Calculated properties

compound; system; functional; remark; result
OH-terminated α-cristobalite SiO₂(101), 4.9 single SiOH/nm²; "reaction O-SiH3* + N2H4 → O-SiH2(NHNH2)* + H2 (co-reactant's ligand exchange; following O-H* + SiH3(NiPr2) → O-SiH3* + HNiPr2; the grafted Si is bonded to one O of the surface), slab model with a 1.63 nm² lateral cell"; transition-state theory on ωB97M-V//r2SCAN+rVV10; "r2SCAN+rVV10 missed its lab check on barriers; a higher saddle may lie on the way"; "lg(k/s⁻¹), adsorbed state → TS, at 300 °C -0.6; lg(k/s⁻¹), adsorbed state → TS, at 400 °C 1.2"
otherwise H-covered Si(001)-2×1; "reaction SiH2Cl* → SiH* + HCl(g) (elimination from an adsorbed fragment; the group's Cl leaves with one of its own H atoms) at the two atoms of one dimer (Si-SiH2Cl and Si-H), 2.36 nm² cell"; transition-state theory on ωB97M-V//r2SCAN+rVV10; not checked against measurements; "log10 of the rate coefficient in s⁻¹ for crossing the barrier from the path's starting point at 400 °C -9.2; log10 of the rate coefficient in s⁻¹ for crossing the barrier from the path's starting point at 600 °C -3.9; log10 of the rate coefficient in s⁻¹ for crossing the barrier from the path's starting point at 800 °C -0.6; log10 of the rate coefficient in s⁻¹ for crossing the barrier from the path's starting point at 1000 °C 1.7"
Si(001)-(2×1):H; "reaction GeH3SiH3(g) + H* → GeH3* + SiH4(g) (exchange with a surface group; the molecule's Ge atom gives one of its own H atoms to the leaving group, and takes the surface's) at a surface Ge atom next to Ge, simulation box cross-sectional area: 2.36 nm2"; transition-state theory on r2SCAN+rVV10; not checked against measurements; log10(kf/s⁻¹) at 800 °C starting from the adsorbed pre-reaction complex 6.4